{"compound": "a-InGaZnO (In:Ga:Zn = 3:2:1)", "system": "O atom (neighbours Zn at 1.97 Å (which has 4 O), Ga at 2.03 Å (5 O), In at 2.06 Å (4 O), In at 2.30 Å (6 O); 2.88 Å from the defect) at an O vacancy with one H 2.3 Å away (charge -1; as H on metal; the missing O was bonded to 2 In and 2 Ga; the metals nearest to the vacant site are In at 1.8 Å, Ga at 2.2 Å, In at 2.4 Å, Ga at 2.4 Å and In at 2.8 Å)", "method": "HSE06 on r2SCAN geometries", "remark": "such values missed their lab check; a learned potential made the glass; metals trap two of the electrons, and in HSE06 such forms are almost never as stable as charge +1", "quadrupole coupling C_Q of ¹⁷O [MHz]": -3.11, "field-gradient asymmetry η": 0.68}
{"compound": "ZrSiO4", "space_group": "I41/amd", "system": "Ti on Si's site", "method": "DD-RSH-CAM", "remark": "this method missed its lab check on levels", "emission width at 300 K (hole capture at charge -1) [eV]": 0.86}
{"compound": "adsorbed Ti atom on free-standing monolayer 2H-WS₂ under 2% biaxial compressive strain", "method": "r2SCAN+rVV10", "remark": "the same atoms are lower as another defect; not checked against measurements", "binding energy of the free neutral atom to the sheet (positive if bound) [eV]": 1.84}
{"compound": "polar orthorhombic (Pca21) ZrO₂ with Al on 6.25% of the cation sites and Ta on 6.25% of the cation sites", "system": "film orientation (001), biaxial strain -2%, one Zr₂₈Al₂Ta₂O₆₄ SQS, switching path: uniform, via tetragonal", "method": "r2SCAN+rVV10", "remark": "this method missed its lab check; real films switch at far lower fields", "intrinsic coercive field from the path's steepest slope (forward) [MV/cm]": 8.8, "intrinsic coercive field from the path's steepest slope (backward) [MV/cm]": 10.9}
{"compound": "Si3N4 on the polar faces of GaN", "system": "N atom (bonded to 3 Si at 1.69 to 2.08 Å; 2.3 Å from the defect's centre; 3.1 Å into the amorphous Si3N4 from the interface at the N face (000-1) of GaN) at interstitial H (charge -1; 1.0 Å into the amorphous Si3N4 from the interface at the N face (000-1) of GaN) in a stack", "method": "r2SCAN ΔSCF on HSE06 geometries", "remark": "atoms' shifts narrowly missed their lab check; one small model of the interface; includes this model's interface dipole", "core-level N 1s binding-energy shift (relative to the mean line inside the GaN without the defect) [eV]": -1.04}
{"compound": "a P vacancy with added F near the interface of Al2O3 on In-terminated InP(001)", "system": "2.0 Å into the InP from interface 1, the upper cation-terminated (001) face of InP against Al2O3", "method": "HSE06", "remark": "one site in one model; one charge is only metastable; includes a wider rearrangement of the stack; this method missed its lab check", "transition level above valence band of InP (-1/-2) [eV]": 1.76}
{"compound": "isolated Sr atom on defective free-standing ML GaSe (one V_Se, upper face)", "system": "relaxed adsorption configuration, approached from below", "method": "r2SCAN+rVV10", "Bader charge of Sr [e]": 1.53, "Hirshfeld moment of Sr [μB]": 0.00, "net spin moment [μB]": 0.0, "shortest Sr-Se distance [Å]": 2.86}
{"compound": "anatase TiO2 with 1 Sb for Ti and 1 N for O in 16 formula units", "system": "lowest arrangement found, stress-free, space group Pm, the ideal anatase cell's axes a ≤ b", "method": "LDA", "remark": "not checked against measurements; includes local shifts around the defects", "mean polar displacement of Ti along a [Å]": 0.000, "mean polar displacement of Ti along b [Å]": 0.001, "mean polar displacement of Ti along c [Å]": 0.008, "ionic polarization from formal charges [μC/cm²]": 1.4}
{"compound": "GaSb (F-43m) with 6.25% of the Sb atoms replaced by Ge (1.1×10²¹ cm⁻³)", "system": "neutral dopant repeated periodically, cell clamped at the dopant-free r2SCAN+rVV10 lattice, SO coupling ignored", "method": "HSE06 on r2SCAN geometries", "remark": "not checked against measurements", "Fermi level below the valence band edge (undoped host with as many holes in rigid bands) [eV]": 0.386, "density of states at the Fermi level (undoped host with as many holes in rigid bands) [per eV per cm³]": 4.7e+21}
{"compound": "ordered GeSe₀.₂₅S₀.₇₅", "space_group": "P1̄", "system": "La replacing Ge, ordered alloy, Wyckoff position 2i, coordinated by 3 S at an average distance of 2.44 Å", "method": "r2SCAN+rVV10 with HSE06 band edges + a hydrogenic model with r2SCAN's band mass", "remark": "less sure for a partly filled d or f shell; this method missed its lab check", "transition level above valence band (+1/0) [eV]": 1.59, "transition level below conduction band (+1/0) [eV]": 0.03}
{"compound": "the gas-phase dissociative electron attachment e⁻ + Si(OMe)3(acac) → Si(OMe)2(acac)⁻ (rearranged) + OCH3", "system": "acac: acetylacetonato", "method": "B2GP-PLYP-D3(BJ)//ωB97X-D3(BJ)", "remark": "not checked against measurements", "thermochemical threshold energy at 0 K [eV]": 2.66}
{"compound": "sapphire (Al₂O₃)", "system": "complex of Ga replacing Al and a missing O atom, spin state with total moment 0 μB for defect charge 0 and 1 μB for defect charge -1", "method": "HISS", "mass-weighted displacement ΔQ between the charge states (0/-1) [amu^½ Å]": 3.01, "largest displacement of an atom between the charge states (0/-1) [Å]": 0.29}
{"compound": "HF attack on a SiH(GeH₃)F-GeH₃ cluster representing SiGe with Si–Ge bond rupture in aqueous medium", "system": "plus 3 explicit H2O, etchant conc. 1 M, proceeding associatively", "method": "r2SCAN-D4/SMD//B3LYP-D4", "remark": "this method missed its lab check", "Gibbs energy of the first intermediate relative to the separated reactants (adduct, 25 °C) [kJ/mol]": 30.6}
{"compound": "C/1H-MoS₂ (one C atom, pristine free-standing monolayer)", "system": "activated complex for permeation", "method": "rev-vdW-DF2 on r2SCAN+rVV10 geometries", "remark": "bonds of the sheet break open", "net spin moment [μB]": 2}
{"compound": "nitrogen vacancy near the SiO₂/GaN(11̄00) interface", "system": "interface 1, 6.2 Å into GaN, 4×Ga coordination", "method": "HSE06", "remark": "one site in one model; this method missed its lab check", "transition level above valence band of GaN (+3/+1) [eV]": 0.44, "transition level below conduction band of GaN (+3/+1) [eV]": 2.77, "transition level above valence band of amorphous SiO2 (+3/+1) [eV]": 1.33, "transition level below conduction band of amorphous SiO2 (+3/+1) [eV]": 6.14, "transition level above valence band of GaN (+1/0) [eV]": 2.93, "transition level below conduction band of GaN (+1/0) [eV]": 0.28}
{"compound": "protonolysis reaction SiCl₃I(g) + HI(g) → SiCl₂I₂(g) + HCl(g)", "method": "ωB97X-D3(BJ)", "activation entropy at 298 K and 1 bar (from separated reactants, singlet path) [J/(mol K)]": -139.2, "zero-point contribution to the activation enthalpy (from separated reactants, singlet path) [kJ/mol]": -0.5}